Calculated properties

amorphous InGaZnO4, O atom (bonded to 1 In, 2 Ga and 1 Zn; 3.18 Å from the defect) at an O vacancy holding one H (charge -1; as H on metal; the missing O was bonded to 2 In and 1 Zn; nearest metals In at 2.0 Å, In at 2.1 Å, Zn at 2.4 Å, Ga at 2.8 Å and Ga at 2.9 Å)
functional: LAK on r2SCAN geometries
remark: such values missed their lab check; a learned potential made the glass; metals trap two of the electrons, and in HSE06 such forms are almost never as stable as charge +1
nuclear quadrupole coupling constant C_Q of ¹⁷O: -2.65 MHz